DFT results

trigonal ordered ZrSe0.5Te1.5 in No. 164, atomically thin sheet, 3L; MS-B86bl; workfunction 4.9 eV
tetragonal Al5Ni2Ti(100) surface in No. 139, 3.9 Å slab; HSE12s; workfunction 4.4 eV
tetragonal CuRh3Sc4(110) surface in No. 123, 11.2 Å slab; BEEF-vdW; workfunction 4.0 eV
rhombohedral MnPdS2(11-20) surface in No. 166, 6.2 Å slab; r²SCAN; workfunction 5.0 eV
tetragonal Ru3Sc4Si(110) surface in No. 123, 4.6 Å slab; GGA-PBEsol; workfunction 4.3 eV
monoclinic AlMnTe4 in No. 10, atomically thin sheet, 2L; mBEEF; workfunction 5.5 eV
tetragonal Au2GaY3(110) surface in No. 123, 10.0 Å slab; r²SCAN; workfunction 3.5 eV
orthorhombic Au3Pt(110) surface in No. 47, 9.3 Å slab; r²SCAN+SOC; workfunction 5.4 eV